{"compound": "AgIn5S4Se4", "space_group": "P-42m", "system": "Al substituting for In (next to 2 S and 2 Se), 1 in 10", "method": "DFT-HSE06", "energy of substitution [eV]": -1.0}
{"compound": "Co₂PdSi₂", "space_group": "P4/mbm", "system": "Bi_Si defect, 1 in 12", "method": "r2SCAN+SOC", "remark": "doubtful: it includes the strain energy of another functional's geometry", "energy of substitution [eV]": 4.1}
{"compound": "CsCl-type RhIn", "space_group": "Pm-3m", "system": "Sn substituting for In, 1 in 16", "method": "PET-OMAD-S (machine-learned potential)", "energy of substitution [eV]": 0.1}
{"compound": "Ca2Pt3PdZn4", "space_group": "C222", "system": "Al substituting for Zn (site 2 of 3), 1 in 12", "method": "DFT-r2SCAN", "energy of substitution [eV]": -0.8}
{"compound": "Zr₅GaSn₃", "space_group": "P6₃/mcm", "system": "Ta_Zr defect (8-fold site), 1 in 20", "method": "SOGGA", "remark": "doubtful: it includes the strain energy of another functional's geometry", "energy of substitution [eV]": 0.9}
{"compound": "V₆IrNi", "space_group": "Pm3̄", "system": "Ru_Ir defect, 1 in 4", "method": "PET-OMat-S (machine-learned potential)", "energy of substitution [eV]": 0.9}
{"compound": "Y3Sc2InN6", "space_group": "C2/m", "system": "La substituting for Y (site 1 of 2), 1 in 9", "method": "DFT-r2SCAN", "remark": "doubtful: the cells may differ in a second way, such as a distortion that only some of them made, so their differences needn't come from the stated change", "energy of substitution [eV]": 1.8}
{"compound": "VIr₃", "space_group": "Pm3̄m", "system": "Fe_V defect, 1 in 8", "method": "DFT-r2SCAN", "energy of substitution [eV]": 1.5}
{"compound": "FePd₂O₆", "system": "Ni_Pd defect in a sheet, 1 in 8", "method": "r2SCAN+rVV10", "remark": "doubtful: the cells may be in different spin or electronic states, so their differences needn't come from the stated change", "energy of substitution [eV]": -2.6}
{"compound": "U₂PdS₄", "space_group": "Fdd2", "system": "Pt_Pd defect, 1 in 4", "method": "DFT-PBEsol", "energy of substitution [eV]": 0.2}
{"compound": "SnGe₃Si₁₀", "space_group": "R3m", "system": "P_Si defect (site 7 of 10), 1 in 30", "method": "DFT-r2SCAN", "energy of substitution [eV]": 0.4}
{"compound": "ZrIr3B4", "space_group": "P63/m", "system": "O substituting for B (6-fold site), 1 in 16", "method": "DFT-HSE06", "energy of substitution [eV]": 0.9}
{"compound": "Ag₂TlAlS₄", "space_group": "I4̄", "system": "Hg_Ag defect (site 1 of 2), 1 in 8", "method": "DFT-PBEsol", "energy of substitution [eV]": 0.5}
{"compound": "AlVO4", "space_group": "F-43m", "system": "Ge substituting for Al, 1 in 8", "method": "DFT-r2SCAN", "energy of substitution [eV]": 5.3}
{"compound": "cubic BaFeO3", "space_group": "Pm-3m", "system": "Ga substituting for Fe, 1 in 7", "method": "DFT-PBEsol", "energy of substitution [eV]": -0.6}
{"compound": "CaPd₆Sn₆", "space_group": "C2/m", "system": "Sb_Sn defect (site 2 of 3), 1 in 12", "method": "DFT (LDA)", "remark": "doubtful: it includes the strain energy of another functional's geometry", "energy of substitution [eV]": 0.4}
{"compound": "Ta5B2P", "space_group": "Fmmm", "system": "Co substituting for Ta (4-fold site), 1 in 20", "method": "DFT-r2SCAN", "energy of substitution [eV]": 0.7}
{"compound": "Cu₂ZnSiS₄", "space_group": "Pmn2₁", "system": "Sn_Cu defect, 1 in 8", "method": "DFT (LDA)", "remark": "doubtful: it includes the strain energy of another functional's geometry", "energy of substitution [eV]": 3.0}
{"compound": "HgZnC₄N₄Se₄", "space_group": "I4̄", "system": "Si_C defect, 1 in 8", "method": "r2SCAN-L", "remark": "doubtful: it includes the strain energy of another functional's geometry", "energy of substitution [eV]": 0.9}
{"compound": "In2S3", "space_group": "Pbam", "system": "Br substituting for S (site 2 of 3), 1 in 24", "method": "MACE-MPA-0+D3(BJ) (machine-learned potential)", "energy of substitution [eV]": -0.1}
{"compound": "ordered MgS₀.₂₅Te₀.₇₅", "space_group": "Pmn2₁", "system": "Se_S defect, 1 in 4", "method": "DFT-HSE06", "remark": "doubtful: it includes the strain energy of another functional's geometry", "energy of substitution [eV]": 0.2}
{"compound": "cubic antiperovskite PdCu₃N", "system": "P_N defect, 1 in 7", "method": "DFT-r2SCAN", "energy of substitution [eV]": 0.0}
{"compound": "BaAuZn2Ge", "space_group": "I4mm", "system": "In substituting for Au, 1 in 5", "method": "DFT (LDA)", "remark": "doubtful: it includes the strain energy of another functional's geometry", "energy of substitution [eV]": 0.5}
{"compound": "Bi5SbTe9", "space_group": "P3m1", "system": "Zr substituting for Bi (site 4 of 5), 1 in 15", "method": "r2SCAN+D3(BJ)", "energy of substitution [eV]": -1.3}